DFT results

When a (112̄0)-oriented surface of rhombohedral Ga₂PAs (R3̄m, rhombohedral) (9.8 Å thick layer) is calculated with PET-OMAD-S (machine-learned potential), the E_surf is 0.73 J m⁻². When a (001)-oriented surface of tetragonal PtNiSi (P4/nmm, tetragonal) (12.0 Å thick layer) is calculated with DFT-PBEsol, the E_surf is 1.95 J m⁻². When a (0001)-oriented surface of hexagonal indium(I) selenide (P6₃/mmc, hexagonal) (11.3 Å thick layer) is calculated with HSEsol+SOC (remark: doubtful: it includes the strain energy of another functional's geometry), the E_surf is 0.27 J m⁻². When a (001)-oriented surface of tetragonal Cu₄MnSe₄ (I4̄2m, tetragonal) (16.7 Å thick layer) is calculated with PET-OMat-S (machine-learned potential), the E_surf is 0.52 J m⁻². When the (100) surface of Na2CdGeO4 (I-4) (5.1 Å film) is calculated with MACE-MPA-0 (machine-learned potential), the E_surf is 0.73 J m⁻². When a (001)-oriented surface of monoclinic AgCu (P2₁/m, monoclinic) (6.0 Å thick layer) is calculated with EAM (force field), the E_surf is 1.13 J m⁻². When a (010)-oriented surface of orthorhombic Au₂Ag₆Sb (Immm, orthorhombic) (17.4 Å thick layer) is calculated with PET-MAD-S 1.6 (machine-learned potential), the E_surf is 0.98 J m⁻². When a (101̄0)-oriented surface of hexagonal Zr₆Al₂P (P6̄2m, hexagonal) (6.5 Å thick layer) is calculated with DFT (r2SCAN), the E_surf is 2.03 J m⁻². When a (100)-oriented surface of monoclinic BaVAs₂O₈ (C2/m, monoclinic) (12.3 Å thick layer) is calculated with hybrid DFT (HSE06) (remark: doubtful: it includes the strain energy of another functional's geometry), the E_surf is 1.05 J m⁻². We ran DFT (r2SCAN) on a (001)-oriented surface of monoclinic Ta₃GeSi₅ (C2, monoclinic) (13.2 Å thick layer) and found that its E_surf is 2.49 J m⁻². When a (110)-oriented surface of monoclinic La₃Pt₄Ge₂ (C2/m, monoclinic) (8.0 Å thick layer) is calculated with MACE-MPA-0 (machine-learned potential), the E_surf is 1.03 J m⁻². We ran r2SCAN+rVV10 on a (001)-oriented surface of monoclinic Ru₂Si (C2/m, monoclinic) (21.7 Å thick layer) (remark: doubtful: it includes the strain energy of another functional's geometry) and found that its E_surf is 2.96 J m⁻². We ran SevenNet-l3i5 (machine-learned potential) on a (100)-oriented surface of monoclinic InGa₂As₃ (C2, monoclinic) (6.1 Å thick layer) and found that its E_surf is 0.51 J m⁻². When the (010) surface of Cs2AgCuO4 (Amm2) (13.0 Å film) is calculated with HISS (remark: doubtful: it includes the strain energy of another functional's geometry), the E_surf is 0.17 J m⁻². When a (112̄0)-oriented surface of trigonal Ti₆Ta₂Mo (P3̄, trigonal) (15.7 Å thick layer) is calculated with r2SCAN-L (remark: doubtful: it includes the strain energy of another functional's geometry), the E_surf is 2.12 J m⁻². When a (112̄0)-oriented surface of rhombohedral Ru₃PtAl₄ (R3̄m, rhombohedral) (8.4 Å thick layer) is calculated with DFT (r2SCAN), the E_surf is 2.42 J m⁻². We ran DFT (r2SCAN) on a (111)-oriented surface of L12 Pt₃Sn (Pm3̄m, cubic) (11.6 Å thick layer) and found that its E_surf is 1.39 J m⁻². We ran DFT-PBEsol on a (101̄0)-oriented surface of rhombohedral NiAuSn₆ (R3̄, rhombohedral) (3.7 Å thick layer) and found that its E_surf is 0.57 J m⁻². We ran hybrid DFT (HSE06) on a (100)-oriented surface of tetragonal MnCo₄Ni₄ (I4/mmm, tetragonal) (7.4 Å thick layer) (remark: doubtful: it includes the strain energy of another functional's geometry) and found that its E_surf is 2.02 J m⁻². When the (010) surface of PbSnSTe (Cm) (4.3 Å film) is calculated with hybrid DFT (HSE06), the E_surf is 0.13 J m⁻². When a (110)-oriented surface of tetragonal Ta₂Nb₂Ru (I4/mmm, tetragonal) (4.5 Å thick layer) is calculated with DFT (r2SCAN), the E_surf is 2.59 J m⁻². When a (101̄1)-oriented surface of α-titanium (11.0 Å thick layer) is calculated with DFT (LDA) (remark: doubtful: it includes the strain energy of another functional's geometry), the E_surf is 2.16 J m⁻². Experimentally, Ti (P63/mmc) has a mean surface energy of 1.7 J/m². When a (112̄0)-oriented surface of trigonal HfPd₂P₂ (P3̄m1, trigonal) (3.9 Å thick layer) is calculated with DFT (r2SCAN), the E_surf is 1.14 J m⁻². We ran DFT (r2SCAN) on the (11-20) surface of Hf2ZrTiN4 (P3m1) (7.7 Å film) and found that its E_surf is 2.60 J m⁻².